DFT results

H impurity at the (11-24) symmetric tilt boundary with [1-100] tilt axis in hexagonal close-packed Ru, ground-state solute position, one solute per 0.65 nm² of boundary by DFT (r2SCAN) → shortest H-Ru distance from the solute 1.89 Å, net Bader charge of the H solute -0.20 e, Voronoi volume of the H solute 9.5 Å3